DFT results

O-vacancy defect near the interface of an amorphous Al2O3 film on amorphous InGaZn4O7, interface 1, depth 5.0 Å into a-InGaZn4O7, CN(Ga) = 1, CN(Zn) = 3 by HSE06 (remark: one site in one model; one charge is only metastable; the glass itself may hold the carrier; includes a wider rearrangement of the stack; a lower structure may be missing; this method missed its lab check) → ε(+2/+1) − E_VBM, a-InGaZn4O7 2.53 eV, depth of the (+2/+1) defect level below the conduction band edge of amorphous InGaZn4O7 -0.05 eV, ε(+2/+1) − E_VBM, a-Al2O3 2.24 eV, depth of the (+2/+1) defect level below the conduction band edge of amorphous Al2O3 3.20 eV
O interstitial near the amorphous HfO2/amorphous InGaZn4O7 interface, 4.3 Å from interface 1 in a-HfO2, coordinated by 2 Hf and 1 O in the +2 charge state and by 3 Hf in the -2 charge state by HISS (remark: one site in one model; a metastable level in HSE06; the glass itself may hold the carrier; not converged with the cell's size; the same calculation in HSE06 missed its lab check) → ε(0/-1) − E_VBM, a-InGaZn4O7 3.07 eV